unmodified platinum (111), ordered monolayer of the amine C4H11N (R-NH2 → RNH2*, R = butyl), 5 molecules/nm², 1 per cell by rev-vdW-DF2 (remark: this kind of calculation missed its lab check; such changes were mostly too negative) → work function difference (coated minus uncoated) -3.66 eV
bare Ag(111), ordered monolayer of the sulfonic acid C10H5F17O3S (R-SO3H → RSO3* + ½ H2, R = 1H,1H,2H,2H-perfluorodecyl), 3.47 molecules per nm², 1 per cell by rev-vdW-DF2 (remark: this kind of calculation missed its lab check; such changes were mostly too negative) → work function difference (coated minus uncoated) 0.95 eV
unmodified ruthenium (0001), ordered monolayer of the carboxylic acid C12H25NO2 (R-COOH → RCOO* + ½ H2, R = 11-aminoundecyl), 3.97 molecules/nm², 1 per cell by BEEF-vdW on rev-vdW-DF2 geometries (remark: this kind of calculation missed its lab check; such changes were mostly too negative) → work function difference (coated minus uncoated) -2.38 eV
bare m-ZrO2(-111) surface, ordered monolayer of the amine C10H6F17N (R-NH2 → RNH2*, R = 1H,1H,2H,2H-perfluorodecyl), 3.38 molecules/nm², 3 per cell by r2SCAN+rVV10 on rev-vdW-DF2 geometries (remark: this kind of calculation missed its lab check; such changes were mostly too negative) → Φ_coated − Φ_uncoated (step in E_vac at zero band bending) -1.03 eV